formula, case, method, remark, frequency of the soft mode polarized along a [cm^-1], soft TO mode frequency for E ∥ b [cm^-1], frequency of the c-polarised soft phonon [cm^-1], proportion of the ionic dielectric response along a arising from the soft phonon, soft-mode share of the b-axis lattice permittivity, relative contribution of the soft mode to the lattice dielectric constant along c
rutile TiO₂ with 2 Ti replaced by Al and 1 oxygen vacancy in a supercell of 16 formula units, "lowest arrangement found, (101) film at +1% biaxial strain, space group P1, the ideal rutile cell's axes", DFT-PBEsol, "the same calculation in r2SCAN+rVV10 missed its lab check; the rutile cell can't hold a distortion that may lower it; for one orientation of the dopants; the cell is polar, so this may be a frozen ferroelectric's response; r2SCAN+rVV10 missed a lab check of how strain shifts anatase's soft mode; undoped rutile TiO2 comes out much too soft", 72, 72, 72, 0.43, 0.46, 0.19
anatase TiO2 with 2 Ga for Ti and 1 Mo for Ti in 16 formula units, "lowest arrangement found, stress-free, space group P-4m2, the ideal anatase cell's axes a ≤ b", r²SCAN+rVV10, this method missed its lab check, 255, 255, 328, 0.54, 0.54, 0.52
rutile TiO₂ with 2 Ti replaced by Al and 1 oxygen vacancy in a supercell of 16 formula units, "lowest arrangement found, (101) film clamped to the lattice of IrO2, space group Cm, the ideal rutile cell's axes", DFT (LDA), "the same calculation in r2SCAN+rVV10 missed its lab check; the rutile cell can't hold a distortion that may lower it; functionals give different space groups; for one orientation of the dopants; the cell is polar, so this may be a frozen ferroelectric's response; r2SCAN+rVV10 missed a lab check of how strain shifts anatase's soft mode; undoped rutile TiO2 comes out much too soft", 88, 88, 61, 0.37, 0.26, 0.62
"anatase TiO₂:Sc,Ta (1 Sc and 1 Ta at Ti sites, 16-formula-unit cell)", "lowest arrangement found, stress-free, space group Pmm2, the ideal anatase cell's axes a ≤ b", r²SCAN+rVV10, this method missed its lab check, 80, 225, 320, 0.12, 0.20, 0.23